Simulation summary

1. orthorhombic Ti₂N₂O in Cmc2₁: PET-OMAD-S (machine-learned potential) Hill shear modulus 27.91 GPa, modulus of elasticity (Hill average) 76.67 GPa, VRH Poisson's ratio 0.374, longitudinal wave velocity of the polycrystalline aggregate 6.959 km/s, transverse sound velocity v_t of the polycrystalline aggregate 3.125 km/s, Debye temperature from elastic constants 414.4 K